* tetragonal Ba1 O2 Sr1 [P4/mmm]: r²SCAN (remark: has imaginary modes) optical dielectric constant 3.71, refractive index 1.93, birefringence magnitude 0.001, reflectivity below the band gap 0.100, electronic polarizability α_e 8.79 Å³ per formula unit, wavenumber of the highest-lying longitudinal polar phonon 450 cm⁻¹
* orthorhombic Ca1 Ga2 O4 [Pna2₁]: r²SCAN Ca a-axis RMS displacement at 298 K 0.092 angstrom, square root of the b-axis mean-square displacement of Ca at 298 K 0.096 angstrom, root mean square atomic displacement (Ca, ∥ c, 298 K) 0.093 angstrom, Ga a-axis RMS displacement at 298 K 0.074 angstrom, square root of the b-axis mean-square displacement of Ga at 298 K 0.088 angstrom, root mean square atomic displacement (Ga, ∥ c, 298 K) 0.074 angstrom